compound  symmetry  case  theory  remark  result  experiment
ordered In0.5Al0.5N  P3m1, no. 156  neutral Al monovacancy, 36-atom supercell, referenced to the pure elements  r²SCAN+D3(BJ)  doubtful: it includes the strain energy of another functional's geometry  formation enthalpy 8.59 eV  -
lead selenide (PbSe)  I4/mmm, no. 139  neutral Li interstitial defect, biaxially strained by +1% in the (001) plane, cell of 32 atoms  optB88-vdW  -  calculated largest energy gap near the Fermi level 0.274 eV; calculated E_LUMO − E_HOMO 0.000 eV  undoped PbSe (phase not stated): band gap 0.27 eV (300 K, at L point)
Al4HfZrC5  R3m, no. 160  neutral Al monovacancy (site 1 of 4), 33-atom supercell, referenced to the pure elements  optB88-vdW  doubtful: it includes the strain energy of another functional's geometry  formation enthalpy 5.60 eV  -
Zr4CN3  C2/m, no. 12  (010)-oriented surface, 6.5 Å thick film  PBEsol  -  density of states within about 0.2 eV of the Fermi energy 0.468 states/eV per atom  -
Cs3TlSn2Cl12  P-4m2, no. 115  -  PBEsol  -  average electron effective mass 0.52 m_0  -
NiAl2  Immm, no. 71  (001)-oriented surface, 12.0 Å thick film  LDA  -  surface energy 1.82 J/m^2  -
Ta2O5  Cmmm  (010) surface, 6.6 Å film  r2SCAN  -  E_vac − E_VBM 5.88 eV  -
ordered Cd0.5Hg0.5Se  P3m1, no. 156  (11-20)-oriented surface, 4.3 Å thick film  PBE  -  E_vac − E_VBM 5.55 eV  -
ordered In0.6Al0.4As0.8Sb0.1P0.1  P1, no. 1  -  PBEsol+D3(BJ)  -  calculated energy band gap 0.41 eV  -
CoNiSi4  R-3m, no. 166  neutral Si on the Ni site, supercell of 24 atoms  PBE  -  density of states within about 0.4 eV of the Fermi energy 0.265 states/eV per atom  -
PtPdAuIn  Pmm2, no. 25  (110)-oriented surface, 4.8 Å thick film  PBEsol  -  density of states within about 0.2 eV of the Fermi energy 0.370 states/eV per atom  -
In5AlN6  R3, no. 146  neutral In monovacancy (site 1 of 3), supercell of 24 atoms  r2SCAN  -  total magnetic moment per cell 3 Bohr magnetons; max. atomic spin moment ms 0.526 Bohr magnetons  -